Computed values

r²SCAN + dilute-defect thermodynamics gives Al vacancy in CuAl (C2/m) (the 4i Al site whose nearest neighbor is Cu at 2.43 Å, cell with β = 125°) (remark: not checked against measurements) an E_f,eff (low T, stoichiometric composition) of 1.44 eV.